formula  symmetry  theory  remark  result
Sc2N  No. 164  GGA-PBEsol  -  C13 31.70 GPa; C33 192.6 GPa; C44 4.22 GPa; VRH Poisson's ratio 0.359
SnZnSeTe  P63mc  rVV10  -  C13 11.88 GPa; C33 36.24 GPa; C44 5.10 GPa; VRH Poisson's ratio 0.311
NbCd2  No. 191  HSE  -  C13 61.84 GPa; C33 216.1 GPa; C44 64.74 GPa; VRH Poisson's ratio 0.281; vL (polycrystal) 4.597 km/s; transverse elastic wave velocity in the polycrystal 2.536 km/s
YZnGa2  No. 123  GGA-PBEsol  -  C13 47.66 GPa; C33 152.5 GPa; C44 63.40 GPa; unscreened plasma energy averaged over polarisation directions 5.605 eV; intraband plasma frequency ωp (E ∥ ab) 5.514 eV; bare c-axis plasma frequency ωp,c 5.782 eV
Cd5OTe4  I-4m2  GGA-PBEsol  -  C13 40.59 GPa; C33 52.57 GPa; C44 10.41 GPa; VRH Poisson's ratio 0.390; vL (polycrystal) 3.214 km/s; transverse elastic wave velocity in the polycrystal 1.367 km/s
RhZn2Ga  P4/mmm  GGA-PBEsol  -  C13 126.2 GPa; C33 202.3 GPa; C44 72.29 GPa; unscreened plasma energy averaged over polarisation directions 7.127 eV; intraband plasma frequency ωp (E ∥ ab) 7.225 eV; bare c-axis plasma frequency ωp,c 6.927 eV
CaAl2Te4  No. 97  r²SCAN  -  C13 15.35 GPa; C33 83.07 GPa; C44 19.59 GPa; VRH Poisson's ratio 0.307
LaPd2Al  No. 166  HISS  -  C13 62.20 GPa; C33 118.5 GPa; C44 25.12 GPa; VRH Poisson's ratio 0.344; vL (polycrystal) 4.174 km/s; transverse elastic wave velocity in the polycrystal 2.033 km/s
CaGaInS4  No. 125  GGA-PBEsol  -  C13 17.46 GPa; C33 130.5 GPa; C44 16.13 GPa; VRH Poisson's ratio 0.283; vL (polycrystal) 4.264 km/s; transverse elastic wave velocity in the polycrystal 2.347 km/s
NaAlSe2  No. 164  GGA-PBEsol  -  C13 19.60 GPa; C33 88.61 GPa; C44 23.44 GPa; VRH Poisson's ratio 0.247; vL (polycrystal) 4.708 km/s; transverse elastic wave velocity in the polycrystal 2.727 km/s
CsRbNa2S2  No. 99  GGA-PBEsol  -  C13 18.37 GPa; C33 34.67 GPa; C44 9.90 GPa; VRH Poisson's ratio 0.287; vL (polycrystal) 3.498 km/s; transverse elastic wave velocity in the polycrystal 1.912 km/s
NbPd2Cu  No. 123  HISS  doubtful: it relaxed to a cell whose proportions differ from the given one's by over 8%  C13 149.0 GPa; C33 227.8 GPa; C44 29.03 GPa; largest local spin magnetic moment μ_spin 1.407 μ_B; VRH Poisson's ratio 0.394; vL (polycrystal) 4.564 km/s
GdIr2Ga2  No. 139  HSE  -  C13 100.4 GPa; C33 221.5 GPa; C44 54.80 GPa; largest local spin magnetic moment μ_spin 7.147 μ_B; VRH Poisson's ratio 0.303; vL (polycrystal) 4.268 km/s
TaNbWMo  P4mm  GGA-PBEsol  -  C13 170.5 GPa; C33 401.3 GPa; C44 69.11 GPa; unscreened plasma energy averaged over polarisation directions 7.931 eV; intraband plasma frequency ωp (E ∥ ab) 7.977 eV; bare c-axis plasma frequency ωp,c 7.837 eV
Tl2MgGeS4  No. 121  GGA-PBEsol  -  C13 18.48 GPa; C33 97.02 GPa; C44 8.35 GPa; VRH Poisson's ratio 0.331; vL (polycrystal) 3.020 km/s; transverse elastic wave velocity in the polycrystal 1.518 km/s
MoAl  No. 129  GGA-PBEsol  -  C13 131.6 GPa; C33 260.3 GPa; C44 130.4 GPa; VRH Poisson's ratio 0.252; vL (polycrystal) 6.843 km/s; transverse elastic wave velocity in the polycrystal 3.939 km/s
B2CSe  I-42d  GGA-PBEsol  -  C13 109.4 GPa; C33 407.1 GPa; C44 213.5 GPa; VRH Poisson's ratio 0.148; vL (polycrystal) 9.616 km/s; transverse elastic wave velocity in the polycrystal 6.179 km/s
RbMg4P2As  No. 123  DFT-LDA  -  C13 11.54 GPa; C33 46.68 GPa; C44 5.86 GPa; VRH Poisson's ratio 0.280
CdZn4Te4S  No. 82  GGA-PBEsol  -  C13 42.34 GPa; C33 72.42 GPa; C44 30.98 GPa; VRH Poisson's ratio 0.307; vL (polycrystal) 3.835 km/s; transverse elastic wave velocity in the polycrystal 2.022 km/s
SrPtSeO6  P312  BEEF-vdW  -  C13 52.10 GPa; C33 119.1 GPa; C44 40.11 GPa; VRH Poisson's ratio 0.295; vL (polycrystal) 5.212 km/s; transverse elastic wave velocity in the polycrystal 2.812 km/s
ScRh2Cu  No. 123  GGA-PBEsol  -  C13 154.7 GPa; C33 228.8 GPa; C44 92.76 GPa; unscreened plasma energy averaged over polarisation directions 5.000 eV; intraband plasma frequency ωp (E ∥ ab) 5.315 eV; bare c-axis plasma frequency ωp,c 4.301 eV
BaMg5P4  P-3m1  optB88-vdW  -  C13 30.69 GPa; C33 105.5 GPa; C44 37.16 GPa; VRH Poisson's ratio 0.261; vL (polycrystal) 6.048 km/s; transverse elastic wave velocity in the polycrystal 3.438 km/s
MgLaAuP2  P3m1  r²SCAN  -  C13 44.37 GPa; C33 130.5 GPa; C44 30.85 GPa; VRH Poisson's ratio 0.275; vL (polycrystal) 4.581 km/s; transverse elastic wave velocity in the polycrystal 2.552 km/s
Ba2SeH2  No. 164  BEEF-vdW  -  C13 19.60 GPa; C33 55.58 GPa; C44 20.31 GPa; VRH Poisson's ratio 0.244; vL (polycrystal) 3.573 km/s; transverse elastic wave velocity in the polycrystal 2.079 km/s
KBrCl2  No. 166  vdW-DF-cx  -  C13 6.11 GPa; C33 35.32 GPa; C44 7.09 GPa; VRH Poisson's ratio 0.321; vL (polycrystal) 2.802 km/s; transverse elastic wave velocity in the polycrystal 1.440 km/s
NaGaSe2  No. 166  GGA-PBEsol  -  C13 22.32 GPa; C33 75.81 GPa; C44 24.17 GPa; VRH Poisson's ratio 0.260; vL (polycrystal) 4.148 km/s; transverse elastic wave velocity in the polycrystal 2.362 km/s
ScInPbBr6  P312  GGA-PBEsol  -  C13 11.61 GPa; C33 14.58 GPa; C44 6.72 GPa; VRH Poisson's ratio 0.363; vL (polycrystal) 2.249 km/s; transverse elastic wave velocity in the polycrystal 1.044 km/s
BiGaF6  R-3  GGA-PBEsol  -  C13 13.23 GPa; C33 54.63 GPa; C44 33.29 GPa; VRH Poisson's ratio 0.013; vL (polycrystal) 2.698 km/s; transverse elastic wave velocity in the polycrystal 1.895 km/s
Eu2Cu2SiGe  No. 187  GGA-PBEsol  -  C13 52.85 GPa; C33 70.43 GPa; C44 45.45 GPa; largest local spin magnetic moment μ_spin 6.602 μ_B; VRH Poisson's ratio 0.273; vL (polycrystal) 4.099 km/s
Ni2CuAl  I4/mmm  HSE  -  C13 156.0 GPa; C33 211.1 GPa; C44 126.3 GPa; VRH Poisson's ratio 0.307; vL (polycrystal) 6.039 km/s; transverse elastic wave velocity in the polycrystal 3.188 km/s
KLuO2  No. 194  optPBE-vdW  -  C13 36.99 GPa; C33 166.0 GPa; C44 34.59 GPa; VRH Poisson's ratio 0.252; vL (polycrystal) 5.010 km/s; transverse elastic wave velocity in the polycrystal 2.886 km/s
CaLa2Ga  No. 99  GGA-PBEsol  -  C13 23.92 GPa; C33 31.48 GPa; C44 26.86 GPa; unscreened plasma energy averaged over polarisation directions 3.361 eV; intraband plasma frequency ωp (E ∥ ab) 3.662 eV; bare c-axis plasma frequency ωp,c 2.658 eV